orthorhombic SiSSe in Ima2 was studied in r2SCAN-L (remark: doubtful: it includes the strain energy of another functional's geometry), where its energy relative to the C2/m structure equals 2.75 meV/atom.